Computed values

| Formula | Symmetry | Case | Functional | Remark | Hole effective mass (harmonic mean over directions) [mₑ] |
|---|---|---|---|---|---|
| MgAl₂ZrO₆ | P4/mmm, no. 123 | - | PBE | doubtful | 1.718 |
| BaPbHf2O6 | P4/mmm | +0.8% biaxial strain in the (001) plane | PBEsol | doubtful | 1.465 |
| PbCdSn₂S₄ | C2/m, no. 12 | - | PBEsol | doubtful: the gap is so narrow that the bands may be inverted | 0.214 |
| orthorhombic ZnGeN2 | Pna21 | +1.5% biaxial strain in the (001) plane | PBE | - | 0.423 |